Computed values

- Ti2Cu3Al (Cmmm): PET-OMat-S (machine-learned potential) (remark: without LO-TO splitting) highest-frequency Γ mode without LO–TO splitting 311 1/cm
- wurtzite CdTe, Si on the Te site (Si_Te), 1 of 18 replaced: DFT (PBEsol) substitutional energy 3.1 eV